Computed values

Fe4Pd4Pt5 in I4/m
functional: EAM (force field)
volume: 13.6 A^3/atom

InAlSe3 in Cmc21
functional: rev-vdW-DF2
volume: 26.0 A^3/atom

ZnFeCr3AlSe8 in R3m
functional: DFT (PBEsol)
remark: not the ground state
volume: 20.2 A^3/atom

Rh2Ag in P-3m1
functional: DFT (PBEsol)
volume: 14.5 A^3/atom

Cu8SF6 in R-3
functional: r2SCAN meta-GGA
volume: 12.0 A^3/atom

C2ClNO in P-1, at 1.5 GPa
functional: PET-OMAD-S+D3(BJ) (machine-learned potential)
volume: 14.6 A^3/atom

HfFe4Al8 in I4/mmm, at 5 GPa
functional: MACE-MPA-0 (machine-learned potential)
volume: 13.6 A^3/atom

NaLaZr2O6 in R3, -0.75% uniaxial strain along [1-100]
functional: r2SCAN meta-GGA
volume: 13.5 A^3/atom

Nb3CrAl2C2 in P3m1
functional: DFT (PBEsol)
volume: 13.5 A^3/atom

Fe3Co3Ni in Fmm2
functional: r2SCAN meta-GGA
volume: 11.3 A^3/atom

Ca6SnSiO2 in P4/mmm
functional: SOGGA11
volume: 23.4 A^3/atom

Ge2Sb2Te3S2 in Cm
functional: DFT (PBEsol)
volume: 27.4 A^3/atom

MnFe5CoGe in Cm
functional: SevenNet-0 (machine-learned potential)
volume: 11.6 A^3/atom

Sn2GePb in P-6m2, +0.8% biaxial strain in the (10-10) plane
functional: SevenNet-0 (machine-learned potential)
volume: 35.4 A^3/atom

CsRb2CdF5 in Immm
functional: DFT (PBEsol)
volume: 20.7 A^3/atom

CI4 in I-42m
functional: r2SCAN+D3(BJ)
volume: 37.3 A^3/atom